KScHf2O6 (space group #38) / DFT (r2SCAN) / mean atomic volume: 13.6 Å^3/atom
InSbSeTe2, sheet / DFT (PBE) (remark: without LO-TO splitting) / highest-frequency Γ mode without LO–TO splitting: 176 cm^-1
YSc2AlN4 (space group C2) / GLLB-SC / calculated minimum direct band gap: 1.768 eV
HfZr2TiO8 (space group Pmm2) / SevenNet-l3i5 (machine-learned potential) / mean atomic volume: 11.2 Å^3/atom